DD-PBE0 on HSE06 geometries predicts that the (Zn_Al–Y_Al) defect complex in alpha-Al₂O₃ (charge +2, spin 3/2, about C1 symmetry, nucleus: O with 2 Al at 1.89 to 1.90 Å, 1 Zn at 2.05 Å and 1 Y at 2.12 Å, 2.61 Å from the atom with the most spin) (remark: the ground state is unsure) has an isotropic ¹⁷O hyperfine coupling a of -19.0 MHz, an axial ¹⁷O hyperfine coupling b (A∥ = a + 2b) of -10.4 MHz and a net spin on the atom (in its Voronoi cell) of 0.200 electrons. PBEsol on HSE06 geometries gives the (Si_Hf–Mg_Hf) defect complex in HfO₂ (Pca2₁) (charge -3, spin 1/2, about C1 symmetry, nucleus: O with 3 Hf at 2.07 to 2.14 Å, 2.72 Å from the atom with the most spin) (remark: the electron may be partly the host's own) an isotropic ¹⁷O hyperfine coupling a of -37.7 MHz, an axial ¹⁷O hyperfine coupling b (A∥ = a + 2b) of -3.64 MHz, a quadrupole coupling eQVzz/h of ¹⁷O of -1.20 MHz and a net spin on the atom (in its Voronoi cell) of 0.046 electrons. r²SCAN on HSE06 geometries predicts that the (Ta_Hf–Sr_Hf) defect complex in HfO₄Zr (Pc) (polar orthorhombic phase, Hf and Zr in alternate (001) planes, charge -2, spin 1/2, about C1 symmetry, nucleus: O with 1 Ta at 2.04 Å, 1 Zr at 2.13 Å and 1 Hf at 2.14 Å, 2.04 Å from the atom with the most spin) (remark: in a test radical the isotropic part was over 25% off the all-electron value) has an isotropic ¹⁷O hyperfine coupling a of -0.20 MHz and an axial ¹⁷O hyperfine coupling b (A∥ = a + 2b) of -3.22 MHz. HSE06 gives Te on O's site in monoclinic ZrO2 (P21/c) (charge +1, spin 1/2, on the O site with 3 Zr at a mean 2.09 Å, about C1 symmetry, nucleus: O with 3 Zr at 2.11 to 2.37 Å and 1 Te at 2.40 Å, 2.4 Å from the atom with the most spin) (remark: this charge is never the stable one) an isotropic ¹⁷O hyperfine coupling a of -59.3 MHz, an axial ¹⁷O hyperfine coupling b (A∥ = a + 2b) of -25.5 MHz, a quadrupole coupling eQVzz/h of ¹⁷O of 1.96 MHz, a field-gradient asymmetry η of 0.60, a net spin on the atom (in its Voronoi cell) of 0.157 electrons and a net s spin on the atom (in its PAW sphere) of 0.008 electrons.